DFT results

Within PBEsol, a sheet of SnI2 is found to have a mean nearest-neighbour distance of 3.164 Å, an out-of-plane distance between the outermost atoms of 3.683 Å, a unit-cell parameter a of 4.456 Å and an average distance from the Sn site to its 6 nearest neighbors of 3.164 Å.

Within PBEsol, Co3IrGeSi3 (space group Pm) (in the unit cell of IrPt3GeSi3) is found to have a mean nearest-neighbour distance of 2.402 Å and an average distance from the Co site to its 10 nearest neighbors of 2.674 Å.

Within PBEsol, K2BiSbS4 (space group C2/m) (on the lattice of Tl2BiSbS4) is found to have a mean nearest-neighbour distance of 2.857 Å and an average distance from the K site to its 6 nearest neighbors of 3.121 Å.

intermetallic CoNi2Pd2 (space group R3m) (in the unit cell of CoNi2Cu2) was studied in PBEsol, where its mean nearest-neighbour distance equals 2.413 Å and its average distance from the Pd site to its 12 nearest neighbors equals 2.493 Å.

CrMoN2 (space group Cm) (+1.2% biaxial strain in the (100) plane) was studied in PBEsol (remark: doubtful: the cells may differ in a second way, such as a distortion that only some of them made, so their differences needn't come from the stated change), where its mean nearest-neighbour distance equals 2.029 Å, its minimum first-shell distance around Mo equals 2.066 Å and its longest Mo bond length in the first coordination shell equals 2.178 Å.

A sheet of TaS2 (-1% biaxial strain in its plane) was studied in PBE, where its mean nearest-neighbour distance equals 2.474 Å, its out-of-plane distance between the outermost atoms equals 3.148 Å, its minimum first-shell distance around Ta equals 2.474 Å and its longest Ta bond length in the first coordination shell equals 2.474 Å.

Within PBE, a 2D slab of Ge2SSe3 is found to have a mean nearest-neighbour distance of 2.503 Å, an out-of-plane distance between the outermost atoms of 3.158 Å, a unit-cell parameter a of 3.579 Å, a b-axis length of 12.41 Å and an average distance from the Ge site to its 6 nearest neighbors of 2.548 Å.

PbSiCSn (space group P3m1) (in the unit cell of GeSiCSn) was studied in PBE, where its mean nearest-neighbour distance equals 2.243 Å and its average first-shell bond length around the Pb site equals 2.725 Å.